{"compound": "KSnSb", "space_group": "P6_3mc", "method": "r²SCAN+rVV10", "Vzz at the K nucleus [×10²¹ V/m²]": -0.64, "asymmetry parameter η of the K EFG tensor": 0.00, "magnitude of e²qQ/h at the K site [MHz]": 0.940, "highest nuclear quadrupole resonance frequency of potassium [MHz]": 0.470, "Vzz at the Sn nucleus [×10²¹ V/m²]": -13.8, "asymmetry parameter η of the Sn EFG tensor": 0.00}
{"compound": "Na3Fe(AsO4)(BO3)", "space_group": "P2_1/m", "method": "r²SCAN+U", "Vzz at the As nucleus [×10²¹ V/m²]": 1.14, "asymmetry parameter η of the As EFG tensor": 0.41, "magnitude of e²qQ/h at the As site [MHz]": 8.58, "highest nuclear quadrupole resonance frequency of arsenic [MHz]": 4.41}
{"compound": "EuMgNi2Ge2", "space_group": "P-3m1", "method": "r²SCAN", "Vzz at the Eu nucleus [×10²¹ V/m²]": -3.37, "asymmetry parameter η of the Eu EFG tensor": 0.04, "magnitude of e²qQ/h at the Eu site [MHz]": 73.7, "highest nuclear quadrupole resonance frequency of europium [MHz]": 22.1, "Vzz at the Mg nucleus [×10²¹ V/m²]": 1.55, "asymmetry parameter η of the Mg EFG tensor": 0.01}
{"compound": "KAgCd2Cl6", "space_group": "C2/c", "method": "r²SCAN+rVV10", "Vzz at the K nucleus [×10²¹ V/m²]": -1.51, "asymmetry parameter η of the K EFG tensor": 0.20, "magnitude of e²qQ/h at the K site [MHz]": 2.21, "highest nuclear quadrupole resonance frequency of potassium [MHz]": 1.11, "Vzz at the Ag nucleus [×10²¹ V/m²]": -10.8, "asymmetry parameter η of the Ag EFG tensor": 0.24}